With r2SCAN meta-GGA, we obtain for Y2Mn17C3 [R3, #146] a DOS at E_F of 0.79 per eV per atom.
Calculations on La2YMnS5 [Cmc2_1, #36] with r2SCAN meta-GGA yield a 5d-projected electron count per La site in the occupied bands of 1.8, a 4f-projected electron count per La site in the occupied bands of 0.2, a La 4f-band center vs. E_F (occupied states) of -3.28 eV, a 4d-projected electron count per Y site in the occupied bands of 1.9, a 3d-projected electron count per Mn site in the occupied bands of 5.4 and a Mn 3d-band center vs. E_F (occupied states) of -4.21 eV.
With r2SCAN meta-GGA, we obtain for ScTiCu4ZnAl [P4/mmm, #123] a magnitude of e²qQ/h at the Al site of 1.02 MHz and a highest Al NQR frequency of 0.305 MHz.
With r2SCAN meta-GGA, we obtain for Ca5InAl2 [I4/mcm, #140] a 11 component of the elastic stiffness tensor in Voigt notation of 48.0 GPa, a 12 component of the elastic stiffness tensor in Voigt notation of 24.5 GPa, a 13 component of the elastic stiffness tensor in Voigt notation of 22.0 GPa, a 33 component of the elastic stiffness tensor in Voigt notation of 40.8 GPa, a 44 component of the elastic stiffness tensor in Voigt notation of 23.8 GPa and a 66 component of the elastic stiffness tensor in Voigt notation of 30.3 GPa.
Calculations on 1:2 ordered perovskite barium magnesium tantalate with r2SCAN meta-GGA yield an ab-plane effective electron mass of 0.82 mₑ and a m_e*[001] of 1.2 mₑ.
Calculations on Au5GeBi2 [Cm, #8] with r2SCAN meta-GGA yield an enthalpy of formation of 0.06 eV atom⁻¹.
With r2SCAN meta-GGA, we obtain for BaCuPuO5 [C2/c, #15] a Cu-site μ_spin magnitude (incl. SOC) of 0.26 μ_B, a Pu-site μ_spin magnitude (incl. SOC) of 1.36 μ_B and a total spin magnetic moment with spin-orbit coupling of 0.92 μB per formula unit.
Calculations on SeBr2 [Fd-3m] with r2SCAN+rVV10 yield a DOS at E_F of 0.14 per eV per atom.
Calculations on Ce4CmO9 [Imm2] with HSE06 hybrid DFT yield a calculated minimum direct band gap of 0.41 eV.
With r2SCAN meta-GGA, we obtain for Np-237 Mossbauer data on Ba2CoNpO6 [Fm-3m, #225] an isomer shift (IS) at the Np site relative to NpAl2 of -59 mm/s.
With r2SCAN meta-GGA, we obtain for Sr2Pt4Al3Sn [P-4m2, #115] a ρλ product along the least favorable axis of 33.1 ×10⁻¹⁶ Ω m².
With r2SCAN meta-GGA, we obtain for La4PtAg3 [Pmm2, #25] (remark: elastically unstable) a mass per unit volume of 8.00 g/cm³.
With r2SCAN meta-GGA, we obtain for Na3Ba7Pt2 [Cmmm, #65] a mean Bader charge on sodium atoms of -0.44 e, a mean Bader charge on barium atoms of 0.77 e and a mean Bader charge on platinum atoms of -2.05 e.
Calculations on La2Au2Sn [Immm] with r2SCAN meta-GGA yield a 5s-projected electron count per Sn site in the occupied bands of 1.5, a Sn 5s-band center vs. E_F (occupied states) of -7.36 eV, a 5p-projected electron count per Sn site in the occupied bands of 3.0 and a Sn 5p-band center vs. E_F (occupied states) of -2.34 eV.
Calculations on Ba3Rh7Zn2 [R-3m] with r2SCAN meta-GGA yield an enthalpy of formation of -0.27 eV atom⁻¹.
With r2SCAN meta-GGA, we obtain for Y2W2Si2C [C2/m, #12] a 11 component of the elastic stiffness tensor in Voigt notation of 299 GPa, a 12 component of the elastic stiffness tensor in Voigt notation of 140 GPa, a 13 component of the elastic stiffness tensor in Voigt notation of 81.1 GPa, a 22 component of the elastic stiffness tensor in Voigt notation of 209 GPa, a 23 component of the elastic stiffness tensor in Voigt notation of 101 GPa and a 33 component of the elastic stiffness tensor in Voigt notation of 258 GPa.
With r2SCAN+rVV10, we obtain for K2CaZnAs2 [Ibam] a V_zz at the K nucleus of -1.95 ×10²¹ V/m², an EFG asymmetry parameter η at the K site of 0.36, a magnitude of e²qQ/h at the K site of 2.84 MHz, a highest K NQR frequency of 1.45 MHz, a V_zz at the Ca nucleus of 3.15 ×10²¹ V/m² and an EFG asymmetry parameter η at the Ca site of 0.10.
Calculations on Dy3Ni6Si2 [Im-3m] with r2SCAN meta-GGA yield a shear modulus of 74.8 GPa, a Young's modulus E of 188 GPa, a ν of 0.26, a mass per unit volume of 9.04 g/cm³, a bulk modulus B of 130 GPa and a universal elastic anisotropy index of 0.21.
Calculations on Ca2ZnP2 [Cmc21] with r2SCAN + SOC yield a spin splitting ΔE_VB of 0.00 meV, a valence-band linear Rashba/Dresselhaus spin-splitting coefficient of 0.05 eV Å and a magnitude of the conduction-band spin splitting of 0.00 meV.
With r2SCAN+U, we obtain for In5Np2Cl12 [C2/m, #12] a depth of the other spin channel's band edge below the valence band maximum of 0.80 eV and a width of the fully spin-polarized energy window above the CBM of 1.67 eV.
With r2SCAN+rVV10, we obtain for Rb2AsI5 [I4mm, #107] a calculated minimum direct band gap of 2.27 eV and a calculated band gap including spin-orbit coupling of 1.92 eV.
With r2SCAN meta-GGA, we obtain for Sc3SiN [P4/mbm] a CIE 1976 lightness of 68, a redness (a*) of 0.00, a CIELAB b* of -1 and a CIELAB chroma of 1.
Calculations on Ba4SbOTe [Cmcm, #63] with r2SCAN+rVV10 yield a DOS at E_F with SOC of 0.69 per eV per atom.
Calculations on TmCo2Si2 [I4/mmm, #139] with r2SCAN meta-GGA yield a spectral extent of optical hyperbolicity of 0.00 eV and a mean imaginary part of the interband dielectric function from 800 to 2500 nm of 32.